rhombohedral Tl3Er3ZrSe8 (space group R-3m)
functional: r2SCAN+rVV10
volume per atom: 28.9 Å³ per atom

LaInPO (space group R-3m)
functional: r2SCAN
r2SCAN gap without SOC: 1.90 eV